Simulation summary

According to rev-vdW-DF2, the band of the antisymmetric C-H stretch of CH3 bonded to N (the higher in wavenumber of 2 such; 3 modes per cell) at the reacting site after the step O-SiMe3* + ZrCp(NMe2)3 → O-Zr(C5H5)(NMe2)2* + SiMe3(NMe2) (earlier: SiMe3(NMe2) binds at O-H and loses NMe2 as HNMe2) on hydroxylated α-cristobalite SiO2(101) (single silanols, 4.9 OH/nm²) (1.6 nm² cell) (remark: not checked against measurements; the product may have lower forms) has an infrared intensity (per cell, field normal to the surface) of 4.9 km/mol.